compound & symmetry & theory & remark & conduction-band effective mass [m0] \\
\hline
indium cadmium fluoride (InCdF$_{3}$) & Pm$\bar{3}$m, No. 221 & r²SCAN & - & 0.55 \\
AgAlSiS4 & I-4 & LDA & - & 0.68 \\
zinc hafnium oxide (Zn$_{2}$HfO$_{4}$) & Fd$\bar{3}$m, No. 227 & GGA-PBEsol & - & 0.33 \\
GaAl$_{5}$As$_{5}$Sb & P3m1, No. 156 & LDA & doubtful: the gap is so narrow that the bands may be inverted & 0.09 \\
CuAgB2S2Se2 & C2 & r²SCAN & doubtful: two programs disagree under PBEsol & 0.52 \\
lithium hafnium iridium silicide (LiHfIrSi) & F$\bar{4}$3m, No. 216 & GGA-PBEsol & - & 0.48 \\
As4Se3Te3 & Cm & r²SCAN+D3(BJ) & - & 0.13 \\
BeCd$_{3}$Te$_{3}$S & Cm, No. 8 & r²SCAN+D3(BJ)-ATM & - & 0.14 \\
silver gold sulfide (Ag$_{3}$AuS$_{2}$) & R32, No. 155 & vdW-DF3-opt2 & - & 0.45 \\
InAl4P5 & I-4m2 & EV93 & - & 0.42 \\
Ba$_{5}$Sb$_{2}$P$_{2}$ & Cc, No. 9 & MS-PBEl & doubtful & 1.24 \\
francium rubidium silver telluride (FrRbAg$_{2}$Te$_{2}$) & P$\bar{3}$m1, No. 164 & HISS & - & 0.14 \\